When α-NaFeO2-type SrHfN2 is calculated with r²SCAN, the formation energy per atom is -1.6 eV per atom.

We ran r²SCAN+rVV10 on orthorhombic MgMoTeO6 in P2_12_12 and found that its formation energy per atom is -2.0 eV per atom.

When rhombohedral InAlO in R-3m is calculated with r²SCAN, the formation energy per atom is -1.5 eV per atom.

When orthorhombic MgZnS2 in Pnma is calculated with r²SCAN, the formation energy per atom is -1.2 eV per atom.

When NaNiMn12Fe3W6O36 in P1 is calculated with r²SCAN+U, the formation energy per atom is -2.0 eV per atom.

We ran r²SCAN+U on monoclinic ZrV2O6 in C2/m and found that its formation energy per atom is -2.9 eV per atom.

We ran r²SCAN+U on triclinic Mn2GeWO6 in P-1 and found that its formation energy per atom is -2.0 eV per atom.

When triclinic Mn5SiO12 in P-1 is calculated with r²SCAN+U, the formation energy per atom is -2.0 eV per atom.

We ran r²SCAN on monoclinic SrCoMoN3 in Cc and found that its formation energy per atom is -0.6 eV per atom.

When cubic LuYMn4 in F-43m is calculated with r²SCAN, the formation energy per atom is -0.1 eV per atom.

When rhombohedral Y6O6Te2ClF in R3m is calculated with r²SCAN+rVV10, the formation energy per atom is -3.4 eV per atom.

We ran r²SCAN+rVV10 on orthorhombic MgHgSe2 in Pmn2_1 and found that its formation energy per atom is -0.8 eV per atom.

We ran r²SCAN+U on YCoMnO5 in P-1 and found that its formation energy per atom is -2.4 eV per atom.

We ran r²SCAN on monoclinic HfMoRu in P2/m and found that its formation energy per atom is -0.4 eV per atom.

We ran r²SCAN on orthorhombic GaSi in Pmma and found that its formation energy per atom is 0.1 eV per atom.

We ran r²SCAN on triclinic ScAlSiO5 in P-1 and found that its formation energy per atom is -3.3 eV per atom.